First-principles data

hydroxylated monoclinic HfO2(-111) surface bearing 2.3 terminal OH and 2.3 bridging OH per nm², reaction O-H* + Si3H8 → O-SiH2(SiH3)* + SiH4 (first ligand exchange), simulation cell of area 1.31 nm² / transition-state theory on rev-vdW-DF2//r²SCAN+rVV10 (remark: r2SCAN+rVV10 missed its lab check on barriers) / log10 of the rate of crossing the barrier in s⁻¹ (from the gas at 1 Torr, per free site, 100 °C) -2.5 / log10 of the rate of crossing the barrier in s⁻¹ (from the gas at 1 Torr, per free site, 200 °C) -2.0 / log10 of the rate of crossing the barrier in s⁻¹ (from the gas at 1 Torr, per free site, 300 °C) -1.7 / log10 of the rate of crossing the barrier in s⁻¹ (from the gas at 1 Torr, per free site, 400 °C) -1.4 / log10 of the rate constant of crossing the barrier in s⁻¹ (from the adsorbed state, 100 °C) 1.0 / log10 of the rate constant of crossing the barrier in s⁻¹ (from the adsorbed state, 200 °C) 3.4
Pca2₁ ZrO2 with Ga on 9.38% and V on 9.38% of the cation sites, zero stress, one Zr26Ga3V3O64 special quasirandom structure (SQS) / r²SCAN (remark: not checked against measurements; the polar phase is strongly distorted) / mean optical permittivity 5.19
SiGe (F-43m) with Zn replacing 1.56% of the Si atoms (3.7×10²⁰ cm⁻³), neutral dopants arranged periodically in an ordered alloy, fixed undoped r2SCAN cell, without spin-orbit interaction / LAK on r²SCAN geometries (remark: not checked against measurements) / energy of the conduction valley at L relative to the band edge (undoped host) 0.451 eV / change on doping in the energy of the conduction valley at L relative to the band edge -0.007 eV
In-Ga-Zn oxide (amorphous, 3:2:1 metal atomic ratio), O atom (bonded to 1 In, 1 Ga and 1 Zn; 3.37 Å from the defect) at an O vacancy (charge 0; the missing O was bonded to 1 In, 1 Ga and 1 Zn; nearest metals Zn at 2.1 Å, In at 2.3 Å, Ga at 2.5 Å, Ga at 2.6 Å and Zn at 3.2 Å) / r²SCAN (remark: such values missed their lab check; a learned potential made the glass) / quadrupole coupling C_Q of ¹⁷O 4.92 MHz / field-gradient asymmetry η 0.58